DFT results

## elementary step *Al(C2H5)2(acac) → *Al(C2H5)2 + *acac on the Al/Sc termination of Al3Sc(111), acac: acetylacetonate
rev-vdW-DF2 results
remark: this method missed its lab check; DFT didn't follow the whole path
E_a from the adsorbed reactant: 0.49 eV
apparent activation barrier, referenced to the gas-phase reactant: -0.99 eV

## clean W(110) compared with amorphous SiO2 with an OH density of 4.1 nm⁻², initial uptake of (diisopropylamino)silane after the inhibitor aniline (100 Pa; a layer with a one-molecule gap in each cell wherever it stays), 10 Pa precursor partial pressure
transition-state theory on r²SCAN+rVV10 (no better than guessing on published processes) results
remark: this method missed its lab check on sticking probabilities; first steps on ideal surfaces, not a film's selectivity; one patch of a glass that a learned potential made; the reference surface relaxed to a lower form; the slab has a lower form; this approach missed its lab check on selectivity; uptake on W(110) may be too high
log10 of the relative uptake rate on W(110) versus SiO2 at 150 °C: 0.0
log10 of the relative uptake rate on W(110) versus SiO2 at 250 °C: 0.4
log10 of the relative uptake rate on W(110) versus SiO2 at 350 °C: 1.2